Calculated properties

At the DFT-LDA level, perovskite CaTiO3 with 1 substitutional Ca_Ti and 1 V_O in 8 formula units (lowest-energy config. found, stress σ = 0) (remark: not checked against measurements) shows an energy relative to 0.875 perovskite CaTiO3 + 0.25 rock-salt CaO of 330.2 meV per formula unit.